Calculated properties

## CaGaO(BO3) [Ccc2], electrons
HSE06+SOC results
Seebeck coefficient at 900 K and a carrier concentration of 1e+18 cm⁻³: -551 μV K⁻¹
Seebeck coefficient at 900 K and a carrier concentration of 1e+19 cm⁻³: -354 μV K⁻¹
Seebeck coefficient at 900 K and a carrier concentration of 1e+20 cm⁻³: -169 μV K⁻¹

## LaWN₃ [R3c], valence-band holes
HSE06+SOC results
Seebeck coefficient at 900 K and a carrier concentration of 1e+18 cm⁻³: 780 μV K⁻¹
Seebeck coefficient at 900 K and a carrier concentration of 1e+19 cm⁻³: 582 μV K⁻¹
Seebeck coefficient at 900 K and a carrier concentration of 1e+20 cm⁻³: 385 μV K⁻¹
Seebeck coefficient at 900 K and a carrier concentration of 1e+21 cm⁻³: 195 μV K⁻¹

## BaAg₂SnSe₂S₂ [C2], n-type carriers
HSE06+SOC results
Seebeck coefficient at 900 K and a carrier concentration of 1e+18 cm⁻³: -487 μV K⁻¹
Seebeck coefficient at 900 K and a carrier concentration of 1e+19 cm⁻³: -294 μV K⁻¹
Seebeck coefficient at 900 K and a carrier concentration of 1e+20 cm⁻³: -130 μV K⁻¹
Seebeck coefficient at 900 K and a carrier concentration of 1e+21 cm⁻³: -67 μV K⁻¹

## Zn₂PtO₄ [P4₃22], valence-band holes
r2SCAN+SOC results
remark: The holes are so heavy that they may hop rather than move in bands, which the calculation assumes
Seebeck coefficient at 900 K and a carrier concentration of 1e+18 cm⁻³: 822 μV K⁻¹
Seebeck coefficient at 900 K and a carrier concentration of 1e+19 cm⁻³: 624 μV K⁻¹
Seebeck coefficient at 900 K and a carrier concentration of 1e+20 cm⁻³: 426 μV K⁻¹
Seebeck coefficient at 900 K and a carrier concentration of 1e+21 cm⁻³: 231 μV K⁻¹

## Mg(BF₄)₂ [C2/m], valence-band holes
r2SCAN+SOC results
remark: The holes are so heavy that they may hop rather than move in bands, which the calculation assumes
Seebeck coefficient at 900 K and a carrier concentration of 1e+18 cm⁻³: 915 μV K⁻¹
Seebeck coefficient at 900 K and a carrier concentration of 1e+19 cm⁻³: 717 μV K⁻¹
Seebeck coefficient at 900 K and a carrier concentration of 1e+20 cm⁻³: 518 μV K⁻¹
Seebeck coefficient at 900 K and a carrier concentration of 1e+21 cm⁻³: 322 μV K⁻¹

## KV₃O₈ [P2₁/m], valence-band holes
r2SCAN+SOC results
remark: The holes are so heavy that they may hop rather than move in bands, which the calculation assumes
Seebeck coefficient at 900 K and a carrier concentration of 1e+18 cm⁻³: 839 μV K⁻¹
Seebeck coefficient at 900 K and a carrier concentration of 1e+19 cm⁻³: 641 μV K⁻¹
Seebeck coefficient at 900 K and a carrier concentration of 1e+20 cm⁻³: 443 μV K⁻¹
Seebeck coefficient at 900 K and a carrier concentration of 1e+21 cm⁻³: 245 μV K⁻¹

## ZrSe2 [P63mc], electrons
HSE06+SOC results
Seebeck coefficient at 900 K and a carrier concentration of 1e+18 cm⁻³: -377 μV K⁻¹
Seebeck coefficient at 900 K and a carrier concentration of 1e+19 cm⁻³: -551 μV K⁻¹
Seebeck coefficient at 900 K and a carrier concentration of 1e+20 cm⁻³: -362 μV K⁻¹
Seebeck coefficient at 900 K and a carrier concentration of 1e+21 cm⁻³: -166 μV K⁻¹

## Sb₄O₅Cl₂ [P2₁/c], n-type carriers
r2SCAN+SOC results
Seebeck coefficient at 900 K and a carrier concentration of 1e+18 cm⁻³: -701 μV K⁻¹
Seebeck coefficient at 900 K and a carrier concentration of 1e+19 cm⁻³: -503 μV K⁻¹
Seebeck coefficient at 900 K and a carrier concentration of 1e+20 cm⁻³: -309 μV K⁻¹
Seebeck coefficient at 900 K and a carrier concentration of 1e+21 cm⁻³: -138 μV K⁻¹

## TlC₄O₂F₂ [P1̄], n-type carriers
r2SCAN+SOC results
Seebeck coefficient at 900 K and a carrier concentration of 1e+18 cm⁻³: -651 μV K⁻¹
Seebeck coefficient at 900 K and a carrier concentration of 1e+19 cm⁻³: -453 μV K⁻¹
Seebeck coefficient at 900 K and a carrier concentration of 1e+20 cm⁻³: -257 μV K⁻¹
Seebeck coefficient at 900 K and a carrier concentration of 1e+21 cm⁻³: -73 μV K⁻¹

## Na₂Cu₄S₃ [C2/m], n-type carriers
HSE06+SOC results
Seebeck coefficient at 900 K and a carrier concentration of 1e+18 cm⁻³: -291 μV K⁻¹
Seebeck coefficient at 900 K and a carrier concentration of 1e+19 cm⁻³: -368 μV K⁻¹
Seebeck coefficient at 900 K and a carrier concentration of 1e+20 cm⁻³: -196 μV K⁻¹
Seebeck coefficient at 900 K and a carrier concentration of 1e+21 cm⁻³: -75 μV K⁻¹

## Y₃SbO₃ [C2/m], n-type carriers
r2SCAN+SOC results
remark: The undoped crystal's own electrons and holes change the coefficient by 10 μV/K or more up to 10¹⁹ per cm³ at 600 K and up to 10²⁰ at 900 K, and the second set's often at heavier doping and lower temperature too. Those values, of which some even have their sign reversed, hang on the gap, and on giving electrons and holes the same relaxation time. r2SCAN usually makes a gap too narrow. HSE06 gives these bands a gap of 0.95 eV
Seebeck coefficient at 900 K and a carrier concentration of 1e+18 cm⁻³: 388 μV K⁻¹
Seebeck coefficient at 900 K and a carrier concentration of 1e+19 cm⁻³: 218 μV K⁻¹
Seebeck coefficient at 900 K and a carrier concentration of 1e+20 cm⁻³: -342 μV K⁻¹
Seebeck coefficient at 900 K and a carrier concentration of 1e+21 cm⁻³: -181 μV K⁻¹

## Ag2ZrTe3 [C2/m], holes
r2SCAN+SOC results
remark: The undoped crystal's own electrons and holes change the coefficient by 10 μV/K or more up to 10¹⁹ per cm³ at 600 K and up to 10²⁰ at 900 K, and the second set's often at heavier doping and lower temperature too. Those values hang on the gap, and on giving electrons and holes the same relaxation time. r2SCAN usually makes a gap too narrow. HSE06 gives these bands a gap of 0.77 eV
Seebeck coefficient at 900 K and a carrier concentration of 1e+18 cm⁻³: 63 μV K⁻¹
Seebeck coefficient at 900 K and a carrier concentration of 1e+19 cm⁻³: 185 μV K⁻¹
Seebeck coefficient at 900 K and a carrier concentration of 1e+20 cm⁻³: 270 μV K⁻¹
Seebeck coefficient at 900 K and a carrier concentration of 1e+21 cm⁻³: 121 μV K⁻¹

## Sr(ClO₃)₂ [Fdd2], valence-band holes
HSE06+SOC results
remark: The holes are so heavy that they may hop rather than move in bands, which the calculation assumes
Seebeck coefficient at 900 K and a carrier concentration of 1e+18 cm⁻³: 854 μV K⁻¹
Seebeck coefficient at 900 K and a carrier concentration of 1e+19 cm⁻³: 656 μV K⁻¹
Seebeck coefficient at 900 K and a carrier concentration of 1e+20 cm⁻³: 457 μV K⁻¹
Seebeck coefficient at 900 K and a carrier concentration of 1e+21 cm⁻³: 258 μV K⁻¹

## Ca10(PO4)6Se [P-3], electrons
HSE06+SOC results
Seebeck coefficient at 900 K and a carrier concentration of 1e+18 cm⁻³: -626 μV K⁻¹
Seebeck coefficient at 900 K and a carrier concentration of 1e+19 cm⁻³: -428 μV K⁻¹
Seebeck coefficient at 900 K and a carrier concentration of 1e+20 cm⁻³: -237 μV K⁻¹
Seebeck coefficient at 900 K and a carrier concentration of 1e+21 cm⁻³: -72 μV K⁻¹

## CaIrIn4 [Pmma], holes
r2SCAN+SOC results
remark: The undoped crystal's own electrons and holes change the coefficient by 10 μV/K or more up to 10²¹ per cm³ at 300 K, up to 10²¹ at 600 K and up to 10²¹ at 900 K, and the second set's often at heavier doping and lower temperature too. Those values, of which some even have their sign reversed, hang on the overlap, and on giving electrons and holes the same relaxation time. HSE06 gives these bands no gap
Seebeck coefficient at 900 K and a carrier concentration of 1e+18 cm⁻³: 3 μV K⁻¹
Seebeck coefficient at 900 K and a carrier concentration of 1e+19 cm⁻³: 3 μV K⁻¹
Seebeck coefficient at 900 K and a carrier concentration of 1e+20 cm⁻³: 2 μV K⁻¹
Seebeck coefficient at 900 K and a carrier concentration of 1e+21 cm⁻³: -1 μV K⁻¹

## Ca₄P₂Se [Fd3̄m], n-type carriers
HSE06+SOC results
Seebeck coefficient at 900 K and a carrier concentration of 1e+18 cm⁻³: -537 μV K⁻¹
Seebeck coefficient at 900 K and a carrier concentration of 1e+19 cm⁻³: -340 μV K⁻¹
Seebeck coefficient at 900 K and a carrier concentration of 1e+20 cm⁻³: -160 μV K⁻¹

## CaB₄O₇ [Pmn2₁], valence-band holes
r2SCAN+SOC results
Seebeck coefficient at 900 K and a carrier concentration of 1e+18 cm⁻³: 835 μV K⁻¹
Seebeck coefficient at 900 K and a carrier concentration of 1e+19 cm⁻³: 636 μV K⁻¹
Seebeck coefficient at 900 K and a carrier concentration of 1e+20 cm⁻³: 438 μV K⁻¹
Seebeck coefficient at 900 K and a carrier concentration of 1e+21 cm⁻³: 240 μV K⁻¹

## BaGeB₂S₆ [P1], valence-band holes
r2SCAN+SOC results
Seebeck coefficient at 900 K and a carrier concentration of 1e+18 cm⁻³: 799 μV K⁻¹
Seebeck coefficient at 900 K and a carrier concentration of 1e+19 cm⁻³: 600 μV K⁻¹
Seebeck coefficient at 900 K and a carrier concentration of 1e+20 cm⁻³: 402 μV K⁻¹
Seebeck coefficient at 900 K and a carrier concentration of 1e+21 cm⁻³: 202 μV K⁻¹

## SbAsSe₃ [P2₁/m], n-type carriers
HSE06+SOC results
Seebeck coefficient at 900 K and a carrier concentration of 1e+18 cm⁻³: -132 μV K⁻¹
Seebeck coefficient at 900 K and a carrier concentration of 1e+19 cm⁻³: -303 μV K⁻¹
Seebeck coefficient at 900 K and a carrier concentration of 1e+20 cm⁻³: -250 μV K⁻¹
Seebeck coefficient at 900 K and a carrier concentration of 1e+21 cm⁻³: -119 μV K⁻¹

## InAl₂As₃ [Cc], n-type carriers
HSE06+SOC results
Seebeck coefficient at 900 K and a carrier concentration of 1e+18 cm⁻³: -616 μV K⁻¹
Seebeck coefficient at 900 K and a carrier concentration of 1e+19 cm⁻³: -420 μV K⁻¹
Seebeck coefficient at 900 K and a carrier concentration of 1e+20 cm⁻³: -237 μV K⁻¹
Seebeck coefficient at 900 K and a carrier concentration of 1e+21 cm⁻³: -109 μV K⁻¹

## calcite-type ScBO₃ [R3̄c], valence-band holes
r2SCAN+SOC results
Seebeck coefficient at 900 K and a carrier concentration of 1e+18 cm⁻³: 890 μV K⁻¹
Seebeck coefficient at 900 K and a carrier concentration of 1e+19 cm⁻³: 692 μV K⁻¹
Seebeck coefficient at 900 K and a carrier concentration of 1e+20 cm⁻³: 493 μV K⁻¹
Seebeck coefficient at 900 K and a carrier concentration of 1e+21 cm⁻³: 296 μV K⁻¹

## Li₂TaNbO₆ [R3], valence-band holes
r2SCAN+SOC results
Seebeck coefficient at 900 K and a carrier concentration of 1e+18 cm⁻³: 902 μV K⁻¹
Seebeck coefficient at 900 K and a carrier concentration of 1e+19 cm⁻³: 704 μV K⁻¹
Seebeck coefficient at 900 K and a carrier concentration of 1e+20 cm⁻³: 506 μV K⁻¹
Seebeck coefficient at 900 K and a carrier concentration of 1e+21 cm⁻³: 310 μV K⁻¹

## WO(P₂O₇) [C2/m], valence-band holes
HSE06+SOC results
remark: The holes are so heavy that they may hop rather than move in bands, which the calculation assumes
Seebeck coefficient at 900 K and a carrier concentration of 1e+18 cm⁻³: 778 μV K⁻¹
Seebeck coefficient at 900 K and a carrier concentration of 1e+19 cm⁻³: 579 μV K⁻¹
Seebeck coefficient at 900 K and a carrier concentration of 1e+20 cm⁻³: 380 μV K⁻¹
Seebeck coefficient at 900 K and a carrier concentration of 1e+21 cm⁻³: 175 μV K⁻¹

## KLi₆TaO₆ [R3̄m], n-type carriers
r2SCAN+SOC results
Seebeck coefficient at 900 K and a carrier concentration of 1e+18 cm⁻³: -807 μV K⁻¹
Seebeck coefficient at 900 K and a carrier concentration of 1e+19 cm⁻³: -609 μV K⁻¹
Seebeck coefficient at 900 K and a carrier concentration of 1e+20 cm⁻³: -410 μV K⁻¹
Seebeck coefficient at 900 K and a carrier concentration of 1e+21 cm⁻³: -209 μV K⁻¹

## Y₄N₂Te₂Se [C2/m], valence-band holes
r2SCAN+SOC results
remark: The undoped crystal's own electrons and holes change the coefficient by 10 μV/K or more up to 10¹⁸ per cm³ at 600 K and up to 10¹⁹ at 900 K, and the second set's often at heavier doping and lower temperature too. Those values hang on the gap, and on giving electrons and holes the same relaxation time. r2SCAN usually makes a gap too narrow. HSE06 gives these bands a gap of 1.05 eV
Seebeck coefficient at 900 K and a carrier concentration of 1e+18 cm⁻³: 225 μV K⁻¹
Seebeck coefficient at 900 K and a carrier concentration of 1e+19 cm⁻³: 407 μV K⁻¹
Seebeck coefficient at 900 K and a carrier concentration of 1e+20 cm⁻³: 242 μV K⁻¹
Seebeck coefficient at 900 K and a carrier concentration of 1e+21 cm⁻³: 81 μV K⁻¹

## Ca₄Te₂SeS [P2/m], n-type carriers
r2SCAN+SOC results
Seebeck coefficient at 900 K and a carrier concentration of 1e+18 cm⁻³: -639 μV K⁻¹
Seebeck coefficient at 900 K and a carrier concentration of 1e+19 cm⁻³: -441 μV K⁻¹
Seebeck coefficient at 900 K and a carrier concentration of 1e+20 cm⁻³: -248 μV K⁻¹
Seebeck coefficient at 900 K and a carrier concentration of 1e+21 cm⁻³: -90 μV K⁻¹

## La₄N₂Se₃ [C2/c], n-type carriers
r2SCAN+SOC results
Seebeck coefficient at 900 K and a carrier concentration of 1e+18 cm⁻³: -675 μV K⁻¹
Seebeck coefficient at 900 K and a carrier concentration of 1e+19 cm⁻³: -476 μV K⁻¹
Seebeck coefficient at 900 K and a carrier concentration of 1e+20 cm⁻³: -278 μV K⁻¹
Seebeck coefficient at 900 K and a carrier concentration of 1e+21 cm⁻³: -89 μV K⁻¹

## Ti₃TeO₈ [P1], valence-band holes
HSE06+SOC results
remark: The holes are so heavy that they may hop rather than move in bands, which the calculation assumes
Seebeck coefficient at 900 K and a carrier concentration of 1e+18 cm⁻³: 781 μV K⁻¹
Seebeck coefficient at 900 K and a carrier concentration of 1e+19 cm⁻³: 583 μV K⁻¹
Seebeck coefficient at 900 K and a carrier concentration of 1e+20 cm⁻³: 384 μV K⁻¹
Seebeck coefficient at 900 K and a carrier concentration of 1e+21 cm⁻³: 178 μV K⁻¹

## Pt(SO4)2 [C2/m], holes
r2SCAN+SOC results
remark: The holes are so heavy that they may hop rather than move in bands, which the calculation assumes
Seebeck coefficient at 900 K and a carrier concentration of 1e+18 cm⁻³: 816 μV K⁻¹
Seebeck coefficient at 900 K and a carrier concentration of 1e+19 cm⁻³: 618 μV K⁻¹
Seebeck coefficient at 900 K and a carrier concentration of 1e+20 cm⁻³: 419 μV K⁻¹
Seebeck coefficient at 900 K and a carrier concentration of 1e+21 cm⁻³: 216 μV K⁻¹

## Zr2O(PO4)2 [Cmce], electrons
HSE06+SOC results
Seebeck coefficient at 900 K and a carrier concentration of 1e+18 cm⁻³: -774 μV K⁻¹
Seebeck coefficient at 900 K and a carrier concentration of 1e+19 cm⁻³: -575 μV K⁻¹
Seebeck coefficient at 900 K and a carrier concentration of 1e+20 cm⁻³: -376 μV K⁻¹
Seebeck coefficient at 900 K and a carrier concentration of 1e+21 cm⁻³: -175 μV K⁻¹

## Ca₂MgAs₂ [Cmc2₁], n-type carriers
HSE06+SOC results
Seebeck coefficient at 900 K and a carrier concentration of 1e+18 cm⁻³: -554 μV K⁻¹
Seebeck coefficient at 900 K and a carrier concentration of 1e+19 cm⁻³: -358 μV K⁻¹
Seebeck coefficient at 900 K and a carrier concentration of 1e+20 cm⁻³: -179 μV K⁻¹
Seebeck coefficient at 900 K and a carrier concentration of 1e+21 cm⁻³: -80 μV K⁻¹

## La₂AgP₂O [C2/m], n-type carriers
r2SCAN+SOC results
remark: The undoped crystal's own electrons and holes change the coefficient by 10 μV/K or more up to 10¹⁹ per cm³ at 600 K and up to 10²⁰ at 900 K, and the second set's often at heavier doping and lower temperature too. Those values, of which some even have their sign reversed, hang on the gap, and on giving electrons and holes the same relaxation time. r2SCAN usually makes a gap too narrow. HSE06 gives these bands a gap of 0.57 eV
Seebeck coefficient at 900 K and a carrier concentration of 1e+18 cm⁻³: 12 μV K⁻¹
Seebeck coefficient at 900 K and a carrier concentration of 1e+19 cm⁻³: -77 μV K⁻¹
Seebeck coefficient at 900 K and a carrier concentration of 1e+20 cm⁻³: -212 μV K⁻¹
Seebeck coefficient at 900 K and a carrier concentration of 1e+21 cm⁻³: -80 μV K⁻¹